Computed values

| Formula | Space group | System | experiment | Method | Remark | Result |
|---|---|---|---|---|---|---|
| trigonal Zr3V2NbN6 | #156 | - | - | GGA-PBEsol | - | bulk modulus 292 GPa |
| tetragonal Y2InCu3 | #99 | - | - | r²SCAN | - | volume 19.3 Å³ per atom |
| rhombohedral ordered Ga0.5Al0.5N | #160 | +1% uniaxial strain parallel to [11-20] | - | r²SCAN | - | energy relative to the unstrained cell 1.017 meV/atom; uniaxial stress, positive in tension 3.072 GPa |
| rhombohedral In2Al5Sb4As3 | #160 | - | - | r2SCAN+SOC | - | calculated band gap 0.54 eV |
| tetragonal CuZn2AlTe4 | #121 | - | - | rVV10 | - | volume 29.2 Å³ per atom |
| rhombohedral Al3B2As5 | #160 | - | - | PET-OMat-S (machine-learned potential) | - | volume 19.7 Å³ per atom |
| monoclinic VS | #8 | - | - | r2SCAN+rVV10 | - | density of states within about 0.2 eV of the Fermi level 0.450 states/eV per atom; mean Fermi velocity 1.574 10⁵ m/s |
| BaMg2O3 | Immm | - | - | rSCAN | - | calculated band gap 3.74 eV |
| rhombohedral Na2TaBiO6 | #146 | - | - | DD-r2SCANH | - | calculated smallest direct gap 3.623 eV |
| tetragonal Mg2YZn4 | #139 | - | - | GGA-PBEsol | - | volume 17.8 Å³ per atom |
| rhombohedral CaPtAuIn | #160 | - | - | GGA-PBEsol | - | volume 21.3 Å³ per atom |
| LaNiAl4Ge2 | R-3m | - | - | HSE | - | lowest optical phonon at the zone centre (negative if imaginary) 82.21 cm⁻¹ |
| tetragonal ScPd2Ag | #123 | - | - | GGA-PBEsol | - | volume 15.8 Å³ per atom |
| cubic Ca3MgN | #221 | at the lattice parameters of Sr3MgN | - | GGA-PBEsol | - | density of states within about 0.2 eV of the Fermi level 0.730 states/eV per atom; Drude plasma energy (mean over directions) 3.175 eV; resistivity times mean free path, ρλ (mean over directions) 20.11 10⁻¹⁶ Ω m² |
| rhombohedral ZnHgSn2O6 | #146 | - | - | GGA-PBEsol | - | bulk modulus 171 GPa |
| rhombohedral NaDyS2 | #166 | +1% equibiaxial strain in (11-20) | - | MACE-MPA-0 (machine-learned potential) | - | lowest optical phonon at the zone centre (negative if imaginary) 110.1 cm⁻¹ |
| trigonal TiV2MoN4 | #156 | - | - | GGA-PBEsol | - | formation energy -1.20 eV per atom |
| rhombohedral graphite (C) | - | -1.6% equibiaxial strain in (0001) | - | rev-vdW-DF2 | - | energy relative to the unstrained cell 18.61 meV/atom; mean in-plane stress, positive in tension -21.55 GPa |
| tetragonal In4AsPSb2 | #82 | +2% uniaxial strain parallel to [001] | - | MACE-MPA-0+D3(BJ) (machine-learned potential) | - | volume 30.7 Å³ per atom |
| 9R-ZnS | R3m | - | ZnS (β, F-43m): band gap 3.6 eV (0 K) | Hartree-Fock | - | calculated smallest direct gap 10.36 eV |
| chalcopyrite AgGaSe2 | - | +0.8% uniaxial strain parallel to [110] | unstrained AgGaSe2 (chalcopyrite, I-42d): band gap 1.85 eV | GLLB-SC | - | calculated smallest direct gap 1.105 eV |
| tetragonal ZrRuCo2C | #123 | - | - | HSE | - | highest zone-centre vibration of the computed cell 854.0 cm⁻¹ |
| orthorhombic BiInSb2Te6 | #44 | - | - | HISS | - | volume 31.8 Å³ per atom |
| tetragonal Fe5SiAs | #123 | - | - | GGA-PBEsol | - | bulk modulus 195 GPa |
| rhombohedral NaRhS2 | #166 | - | - | HISS | - | elastic constant C13 42.00 GPa; elastic constant C33 93.84 GPa; elastic constant C44 31.15 GPa; Poisson's ratio (Hill average) 0.267; longitudinal speed of sound in a polycrystal 5.466 km/s; transverse speed of sound in a polycrystal 3.080 km/s |
| LaTiNi2Zn | I-4m2 | - | - | r2SCAN+rVV10 | - | formation energy -0.27 eV per atom |
| hexagonal ZrPtAl | #194 | - | - | GGA-PBEsol | - | elastic constant C33 172.0 GPa; elastic constant C44 38.76 GPa; Poisson's ratio (Hill average) 0.344; longitudinal speed of sound in a polycrystal 4.738 km/s; transverse speed of sound in a polycrystal 2.312 km/s; elastic Debye temperature 301.7 K |
| rhombohedral CdAlPS | #160 | - | - | DFT-LDA | - | calculated band gap 1.78 eV |
| rhombohedral Ga2AlB2N5 | #160 | - | - | r²SCAN | - | density 4.770 g/cm³; mean distance to the nearest neighbour 1.706 Å; lattice constant a 2.937 Å; lattice constant c 36.09 Å; mean distance from the N site to its first shell of neighbours 1.793 Å |
| monoclinic InGaY4P6 | #8 | - | - | MACE-MPA-0 (machine-learned potential) | doubtful: the cell is unstable against strain in DFT | shear modulus (Hill average) 19.01 GPa; Young's modulus (Hill average) 51.58 GPa; Poisson's ratio (Hill average) 0.356; longitudinal speed of sound in a polycrystal 4.733 km/s; transverse speed of sound in a polycrystal 2.236 km/s; elastic Debye temperature 251.5 K |
| tetragonal MgZnC4N4S4 | #82 | - | - | GGA-PBEsol | - | calculated smallest direct gap 4.122 eV |
| tetragonal In2Ga2AlSb5 | #119 | - | - | PET-OMAD-S (machine-learned potential) | - | formation energy -0.09 eV per atom |